Simulation summary

r2SCAN+rVV10 with HSE06 band edges gives I4/mmm Pt2Si(100) on Fm-3m MgO(100) (remark: this method failed a lab check: a barrier's change between two metals on one substrate) a ΦBn of 4.03 eV and a ΦBp of 2.67 eV.
r2SCAN+rVV10 with HSE06 band edges gives a film of CoSi2 (111) on cubic ZnS (111)A, coincidence cell 2 (remark: this method failed a lab check: a barrier's change between two metals on one substrate) a ΦBn of 1.60 eV and a ΦBp of 1.80 eV.
r2SCAN+rVV10 with HSE06 band edges gives a film of RuO2 (100) on BaF2 (111), coincidence cell 3 (remark: this method failed a lab check: a barrier's change between two metals on one substrate) a ΦBn of 3.77 eV and a ΦBp of 5.07 eV.
r2SCAN with HSE06 band edges predicts that GaAs (001) covered by TiAl (remark: this method failed a lab check: a barrier's change between two contacts on one III–V crystal; this method failed a lab check: a barrier's change between two nitrides or other such compounds on Si or Ge) has a ΦBn of 0.295 eV and a ΦBp of 0.930 eV.
r2SCAN+rVV10 with HSE06 band edges predicts that a film of FeRh (111) on InSe (0001) [P63/mmc] (remark: this method failed a lab check: a barrier's change between two metals on one substrate) has a ΦBn of -0.0828 eV and a ΦBp of 1.20 eV.
r2SCAN+rVV10 with HSE06 band edges gives a film of TaTe4 (100) on MgO (100) (remark: this method failed a lab check: a barrier's change between two metals on one substrate) a ΦBn of 5.19 eV and a ΦBp of 1.50 eV.
r2SCAN+rVV10 with HSE06 band edges gives a film of PdCoO2 (01-12) on NaCl (110), coincidence cell 3 (remark: this method failed a lab check: a barrier's change between two metals on one substrate) a ΦBn of 3.28 eV and a ΦBp of 3.40 eV.
r2SCAN with HSE06 band edges gives CaGe2 on Ge(111) a ΦBn of 0.183 eV and a ΦBp of 0.469 eV.
r2SCAN with HSE06 band edges predicts that Si (001) covered by α-FeSi2 has a ΦBn of 0.703 eV and a ΦBp of 0.416 eV. In the lab, FeSi2 on Si shows a Schottky barrier for electrons of 0.68 eV (n-type Si).
r2SCAN with HSE06 band edges predicts that InGaAs2 (001) covered by PtSi (remark: this method failed a lab check: a barrier's change between two contacts on one III–V crystal; this method failed a lab check: a barrier's change between two nitrides or other such compounds on Si or Ge) has a ΦBn of 0.0617 eV and a ΦBp of 0.457 eV.
r2SCAN+rVV10 with HSE06 band edges gives 1L ZrSe2 on a NbS2 electrode (remark: this method failed a lab check: a barrier's change between two contacts, against spectra) a ΦBn of 1.03 eV and a ΦBp of 0.0142 eV.
r2SCAN+rVV10 with HSE06 band edges predicts that a film of Fe (111) on Li2Te (111) (remark: this method failed a lab check: a barrier's change between two metals on one substrate) has a ΦBn of 0.878 eV and a ΦBp of 2.04 eV.
r2SCAN+rVV10 with HSE06 band edges predicts that P63/mmc Ru(0001) on F-43m GaN(110) (remark: this method failed a lab check: a barrier's change between two metals on one substrate) has a ΦBn of 0.975 eV and a ΦBp of 2.03 eV. Experiment gives Ru on GaN a Schottky barrier for electrons of 0.73 eV (n-type, Pt/Ru bilayer contact, I-V).
r2SCAN+rVV10 with HSE06 band edges gives a film of Co2MnSi (110) on GdGaO3 (001) (remark: this method failed a lab check: a barrier's change between two metals on one substrate; 4f levels left out) a ΦBn of 2.17 eV and a ΦBp of 3.65 eV.
r2SCAN+rVV10 with HSE06 band edges predicts that a film of LaZn5 (10-10) on MgO (100) (remark: this method failed a lab check: a barrier's change between two metals on one substrate) has a ΦBn of 2.81 eV and a ΦBp of 3.88 eV.
r2SCAN+rVV10 with HSE06 band edges predicts that 1L GeS on an Al (111) electrode (remark: this method failed a lab check: a barrier's change between two contacts, against spectra) has a ΦBn of 0.890 eV and a ΦBp of 1.51 eV.